LAK gives a neutral Te_Se center in Ge₃SSeTe (P3m1) (24 atoms per supercell) a computed largest energy gap near the Fermi level of 0.224 eV and a computed HOMO-LUMO gap of 0.224 eV.